Simulation summary

With rev-vdW-DF2//r2SCAN+rVV10, we obtain for the etch step (*Si)2GeF2 + HF(g) + H2O(g) → (*Si)GeF3 + *SiH + H2O(g) (HF breaking the Ge-Si back bond, with H2O as the proton's relay; once the site has reacted with 1 HF) on Si<sub>0.5</sub>Ge<sub>0.5</sub>(100)-(2×1) surface, each dimer atom capped by one H (bonded neighbors of one Ge in the initial state: F (1.74 Å), F (1.76 Å), Si (2.39 Å), Si (2.39 Å), lateral cell area 1.22 nm²) (remark: not checked against measurements; a better way to the gas may need less; one random arrangement of the alloy) a desorption energy of the gaseous product of 0.37 eV.
With rev-vdW-DF2//r2SCAN+rVV10, we obtain for the reaction O-H* + SiMe3(NC4H8) → O-SiMe3* + pyrrolidine (first ligand exchange) on low-cristobalite SiO<sub>2</sub>(101) with 4.9 single silanol groups per square nanometre (A = 1.63 nm² per surface cell) (remark: not checked against measurements; includes a rearrangement after desorption; the by-product is still bonded) a desorption energy of the gaseous product of -0.27 eV.
Calculations on the etch step (*Ge)SiCl3 + Cl(g) → *Ge• + SiCl4(g) (Cl• breaking the last Si-Ge back bond, from the Si side; once the site has reacted with 2 Cl2; Ge in place of two of the site's Si neighbours) on Si(100)-(2×1), with one Cl on each dimer atom (1.18 nm² cell) with rev-vdW-DF2//r2SCAN+rVV10 (remark: not checked against measurements; includes the strain of a crowded layer) yield a desorption energy of the gaseous product of 0.31 eV.
Calculations on the etch step *Hf + *NH2 + HI(g) → *Hf-I + NH3(g) (HI turning NH2 into NH3) on aminated (001) surface of monoclinic HfO<sub>2</sub>, with 3.8 bridging NH<sub>2</sub> and 3.8 bridging OH per nm² (surface area of 1.06 nm² per cell) with RPBE//r2SCAN+rVV10 (remark: not checked against measurements; a better way to the gas may need less; the surface is metastable, as it has a lower form) yield a desorption energy of the gaseous product of 0.24 eV.